DFT results

With transition-state theory with Eckart tunneling on ωB97M-V//ωB97X-D3(BJ), we obtain for the gas-phase abstraction MoH2Cp2 + O → MoHCp2 + OH (remark: not checked against measurements; in ωB97M-V at 300 °C it's limited by collisions, so only an upper bound; overstated, as the saddle lies below the reactants; the pair may be trapped as a complex) a log10 of the per-collision reaction probability at 100 °C in the high-pressure limit of 0.0, a log10 of the per-collision reaction probability at 200 °C in the high-pressure limit of 0.0, a log10 of the per-collision reaction probability at 300 °C in the high-pressure limit of 0.0 and a log10 of the per-collision reaction probability at 400 °C in the high-pressure limit of 0.0.

With transition-state theory with Eckart tunneling on ωB97M-V//ωB97X-D3(BJ), we obtain for the gas-phase reaction Hf(CH3)2Cp2 + B(OH)(OSiH3)2 → Hf(OB(OSiH3)2)(CH3)Cp2 + CH4 (second reactant: a molecular model of boron's hydroxyl; surface modeled: silica) (remark: not checked against measurements) a log10 of the per-collision reaction probability at 100 °C in the high-pressure limit of -11.2, a log10 of the per-collision reaction probability at 200 °C in the high-pressure limit of -10.6, a log10 of the per-collision reaction probability at 300 °C in the high-pressure limit of -10.1 and a log10 of the per-collision reaction probability at 400 °C in the high-pressure limit of -9.8.